Calculated properties

* rearranged configuration of a-Ta2O5 with surface OH after HF adsorption at 6.3 molecules/nm², 1.27 nm² cell: r2SCAN+rVV10 (remark: a rebuilt layer, which a real surface needn't reach; from a provisional projection; one patch of a glass that a learned potential made) baseline mean ICOHP per surviving O–Ta back bond, prior to modification, surface O that goes on to bond 1 added H -6.81 eV, bond-averaged ICOHP for intact back bonds from surface O with 1 added H to neighboring Ta, after modification -4.21 eV